DFT results

At the r2SCAN+rVV10 level, Ru(0001) under a methylated silica monolayer that faces it with 4 hydroxyl groups per Si8O12 cell (as a model for low-κ dielectrics) (remark: an idealized interface) shows a shortest ruthenium-hydrogen distance of 2.42 Å, a shortest ruthenium-oxygen distance of 2.24 Å, a shortest ruthenium-silicon distance of 3.62 Å, a work function including the monolayer's own dipole of 3.26 eV and a Bader charge of the monolayer per cell of -0.20 e.